DFT results

## zinc blende MgTe
PBEsol+D3(BJ)-ATM results
static dielectric constant ε<sub>0</sub>: 7.7
experiment: MgTe (β, wurtzite, P63mc): static permittivity 6.1

## PtSrSeO<sub>6</sub> [P312], on the lattice of SrPtWO6
DFT (PBEsol) results
static dielectric constant ε<sub>0</sub>: 11.3